[hybrid DFT (HSE06)] Al5PSb4 in R3m, +0.5% equibiaxial strain in (0001): calculated energy gap = 0.92 eV
[HLE17] cadmium diarsenide in I4122, -1.6% equibiaxial strain in (100): calculated energy gap = 0.57 eV; vs experiment: unstrained CdAs2 (I4122): band gap 1.0 eV (approximate value, crystalline)
[hybrid DFT (HSE06)] Y3Sc2In2N7 in I4/mmm: calculated energy gap = 1.37 eV
[DFT (LDA)] Zn3CdHgSeTe4 in Pm, under uniaxial strain of +3% in the [010] direction, other dimensions fixed (remark: doubtful: the gap is so narrow that the bands may be crossed or inverted): calculated energy gap = 0.04 eV
[AM05] Si2CGe in Pmc21, -1.5% biaxial strain in the (100) plane: calculated energy gap = 0.00 eV
[hybrid DFT (HSE06)] HfMnCoSn in F-43m: calculated energy gap = 0.94 eV
[GW (G0W0@HSE06)] In3Al3Sb2As4 in P3m1: calculated energy gap = 1.10 eV
[vdW-DF] VSn in P6/mmm: calculated energy gap = 0.00 eV
[r²SCAN+rVV10] InGa3P4 in P-4m2: calculated energy gap = 1.71 eV
[DFT (LDA)] CH5NS2 in Pc, at 4 GPa: calculated energy gap = 1.06 eV
[PBEsol+U] Ge2SnTiO6 in Fm-3m: calculated energy gap = 1.80 eV
[HSE06+D3] C4Cl3CoO4Si in R3: calculated energy gap = 5.42 eV
[optPBE-vdW] Rh4Ni3 in Cm, pressure: 7.5 GPa: calculated energy gap = 0.00 eV
[HSEsol] CaMg5Se6 in C2/m, +0.8% equibiaxial strain in (100): calculated energy gap = 2.90 eV
[GW (G0W0@PBE)] cubic BaTiO3 in Pm-3m, -2.4% biaxial strain in the (001) plane, other dimensions held: calculated energy gap = 3.15 eV; vs experiment: unstrained BaTiO3 (Pm-3m): band gap 3.41 eV (thermal gap from high-temperature equilibrium conductivity (above 600 C), conductivity minimum vs PO2)
[hybrid DFT (HSE06)] Pb2BeSSe2 in I4mm: calculated energy gap = 0.51 eV
[DFT (r2SCAN)] CaAuBi in P63mc, -1.5% biaxial strain in the (0001) plane: calculated energy gap = 0.00 eV
[r²SCAN+rVV10] C6H4BrNO3 in P21/c: calculated energy gap = 1.67 eV
[vdW-DF3-opt2] Zn4Sn3SiP8 in C2, -1.2% biaxial strain in the (001) plane: calculated energy gap = 1.14 eV
[revTPSS] lanthanum lutetium oxide in P3m1: calculated energy gap = 4.14 eV; vs experiment: LaLuO3 (perovskite, Pnma): optical gap 5.6 eV
[optPBE-vdW] NiPt in Amm2: calculated energy gap = 0.00 eV; vs experiment: Pt0.5Ni0.5 (alloy, disordered fcc, Fm-3m): band gap 0 eV (a metal, no gap)
[HSEsol] NbMoC2 in P-62m: calculated energy gap = 0.00 eV
[DD-PBE0] Cs2PoBr6 in Fm-3m: calculated energy gap = 4.15 eV
[PBEsol+DMFT] Fe5RhNi2 in I4/mmm: calculated energy gap = 0.00 eV